At the HSEsol level, a film, in (101) orientation, of B2Co2Gd (about 10 Å thick, with Pt for the outermost Co) shows a net magnetic moment μ of 1.6 μ_B/atom.
At the DFT-PBEsol level, the CoNi4Pt2 (1 1 0) surface (C2/m, no. 12) (10.0 Å film) shows a net magnetic moment μ of 0.8 μ_B/atom.